DFT results

According to rev-vdW-DF2, CH2CHCHCH2O adsorbed on the Ir (211) facet has a shortest C–Ir bond length between adsorbate and surface of 2.11 angstrom, a shortest O–Ir bond length between adsorbate and surface of 1.93 angstrom, a longest C–C bond in the adsorbed species of 1.52 angstrom and an intra-adsorbate C–O bond length of 1.42 angstrom.